Formula & Space group & Functional & Remark & Result \\
\hline
Mg4YPt5 & P4/mmm & MACE-MPA-0 (machine-learned potential) & - & elastic stiffness coefficient c11 94.95 GPa; elastic stiffness coefficient c12 113.9 GPa; elastic stiffness coefficient c13 107.9 GPa; elastic stiffness coefficient c33 151.6 GPa; elastic stiffness coefficient c44 59.66 GPa \\
NaHgPS4 & I-4 & PET-OMat-S (machine-learned potential) & doubtful: the cell is unstable against strain in DFT & elastic stiffness coefficient c11 31.58 GPa; elastic stiffness coefficient c12 17.41 GPa; elastic stiffness coefficient c13 20.18 GPa; elastic stiffness coefficient c33 24.63 GPa; elastic stiffness coefficient c44 -0.96 GPa \\
Mg4Pd3Au & R-3m & EAM (force field) & - & elastic stiffness coefficient c11 164.0 GPa; elastic stiffness coefficient c12 76.60 GPa; elastic stiffness coefficient c13 50.66 GPa; elastic stiffness coefficient c33 190.6 GPa; elastic stiffness coefficient c44 18.88 GPa \\
Sc2CuGa2 & P4/mbm & PET-OMat-S (machine-learned potential) & - & elastic stiffness coefficient c11 88.52 GPa; elastic stiffness coefficient c12 101.8 GPa; elastic stiffness coefficient c13 53.50 GPa; elastic stiffness coefficient c33 143.4 GPa; elastic stiffness coefficient c44 63.37 GPa \\
Ba2PtSi & R3m & SevenNet-0 (machine-learned potential) & - & elastic stiffness coefficient c11 32.66 GPa; elastic stiffness coefficient c12 22.38 GPa; elastic stiffness coefficient c13 0.84 GPa; elastic stiffness coefficient c33 1.29 GPa; elastic stiffness coefficient c44 -0.06 GPa \\
Sn6GaBi & P4/mmm & MACE-MPA-0 (machine-learned potential) & - & elastic stiffness coefficient c11 48.18 GPa; elastic stiffness coefficient c12 49.24 GPa; elastic stiffness coefficient c13 47.02 GPa; elastic stiffness coefficient c33 52.99 GPa; elastic stiffness coefficient c44 12.85 GPa; highest Γ-point phonon frequency of the simulation cell 95.33 1/cm \\
PtPdCu2 & Fm-3m & EAM (force field) & - & elastic stiffness coefficient c11 129.4 GPa; elastic stiffness coefficient c12 155.2 GPa; elastic stiffness coefficient c44 83.08 GPa \\
germanium (Ge) & R-3m & PET-OMat-S (machine-learned potential) & - & elastic stiffness coefficient c11 98.34 GPa; elastic stiffness coefficient c12 52.64 GPa; elastic stiffness coefficient c13 74.20 GPa; elastic stiffness coefficient c33 76.88 GPa; elastic stiffness coefficient c44 43.35 GPa \\
CuNbO3 & R-3 & PET-OMat-S+D3(BJ) (machine-learned potential) & - & elastic stiffness coefficient c11 191.0 GPa; elastic stiffness coefficient c12 156.6 GPa; elastic stiffness coefficient c13 76.14 GPa; elastic stiffness coefficient c33 135.9 GPa; elastic stiffness coefficient c44 -2.84 GPa; highest Γ-point phonon frequency of the simulation cell 646.0 1/cm \\
CaCu4Zn4 & I4/m & PET-MAD-S 1.6 (machine-learned potential) & doubtful: the cell is unstable against strain in DFT & elastic stiffness coefficient c11 86.12 GPa; elastic stiffness coefficient c12 95.39 GPa; elastic stiffness coefficient c13 35.52 GPa; elastic stiffness coefficient c33 178.6 GPa; elastic stiffness coefficient c44 15.09 GPa \\
CsTl2NbTe4 & I-42m & SevenNet-l3i5 (machine-learned potential) & - & elastic stiffness coefficient c11 23.48 GPa; elastic stiffness coefficient c12 9.11 GPa; elastic stiffness coefficient c13 7.77 GPa; elastic stiffness coefficient c33 18.98 GPa; elastic stiffness coefficient c44 0.70 GPa \\
CaMgSi2P4 & I-4 & PBEsol & doubtful: the cell is unstable against strain in DFT & elastic stiffness coefficient c11 150.8 GPa; elastic stiffness coefficient c12 57.28 GPa; elastic stiffness coefficient c13 47.82 GPa; elastic stiffness coefficient c33 42.85 GPa; elastic stiffness coefficient c44 30.37 GPa \\
Mg2Pt5As2 & P4/mmm & PET-OMat-S (machine-learned potential) & doubtful: the cell is unstable against strain in DFT & elastic stiffness coefficient c11 184.5 GPa; elastic stiffness coefficient c12 79.85 GPa; elastic stiffness coefficient c13 134.3 GPa; elastic stiffness coefficient c33 180.9 GPa; elastic stiffness coefficient c44 10.86 GPa \\
Ba2NiGe & R3m & PET-OMat-S (machine-learned potential) & - & elastic stiffness coefficient c11 38.02 GPa; elastic stiffness coefficient c12 12.11 GPa; elastic stiffness coefficient c13 -0.17 GPa; elastic stiffness coefficient c33 -0.20 GPa; elastic stiffness coefficient c44 -0.04 GPa \\
Mg2Au4AgAl & R-3m & EAM (force field) & - & elastic stiffness coefficient c11 156.7 GPa; elastic stiffness coefficient c12 95.97 GPa; elastic stiffness coefficient c13 75.97 GPa; elastic stiffness coefficient c33 177.2 GPa; elastic stiffness coefficient c44 12.63 GPa \\
NaGaSe2 & I-42d & LDA & - & elastic stiffness coefficient c11 71.43 GPa; elastic stiffness coefficient c12 29.73 GPa; elastic stiffness coefficient c13 30.34 GPa; elastic stiffness coefficient c33 26.76 GPa; elastic stiffness coefficient c44 17.12 GPa; highest Γ-point phonon frequency of the simulation cell 266.5 1/cm \\